Calculated properties

α-cristobalite SiO₂(101) slab with 4.9 single Si–OH groups per square nanometer of surface, reaction O-H* + SiH3Me → O-SiH2Me* + H2 (first ligand exchange), lateral cell size 1.63 nm² by r2SCAN+rVV10 (remark: this method missed its lab check on barriers) -> E_act (adsorbed reactants → TS) 1.61 eV, E(TS) − E(separated reactants) 1.29 eV, E_a,rev (from adsorbed products) 2.29 eV, maximum rise in energy from any state to a later one on the full reaction and desorption profile 1.61 eV
CdS (cadmium sulphide) (space group P6₃mc), wurtzite-type, sheared along [1-100] on (0001) with the remaining stresses relaxed to zero by DFT-r2SCAN -> d(Cd–S) of the most stretched bond at shear strain γ = 0% 2.549 Å, d(Cd–S) of the most stretched bond at shear strain γ = 1.4% 2.549 Å, d(Cd–S) of the most stretched bond at shear strain γ = 3.5% 2.550 Å, d(Cd–S) of the most stretched bond at shear strain γ = 7% 2.552 Å, d(Cd–S) of the most stretched bond at shear strain γ = 10.5% 2.556 Å, d(Cd–S) of the most stretched bond at shear strain γ = 14% 2.564 Å
a-In-Ga-O (cation ratio In:Ga = 1:5), H atom (of a hydroxyl; nearest O at 1.018 and 1.58 Å; its O has Ga at 1.89 Å (which has 4 O), Ga at 1.90 Å (4 O)) at interstitial H (charge +1; as a hydroxyl; nearest metals Ga at 2.3 Å, Ga at 2.5 Å, Ga at 2.6 Å, Ga at 3.0 Å and Ga at 3.2 Å) by LAK on r2SCAN geometries (remark: such values missed their lab check, which had only other elements; a learned potential made the glass) -> C_Q(²H) 0.154 MHz, EFG tensor asymmetry 0.18
amorphous oxide with a metal composition of In:Ga:Zn = 10:1:1, Ga atom (bonded to 4 O; 3.89 Å from the defect) at an O vacancy (charge +2; the missing O was bonded to 4 In; nearest metals In at 2.1 Å, In at 2.4 Å, In at 2.4 Å, In at 2.7 Å and In at 3.6 Å) by HSE06 on r2SCAN geometries (remark: such values missed their lab check; a learned potential made the glass) -> ⁷¹Ga C_Q -16.1 MHz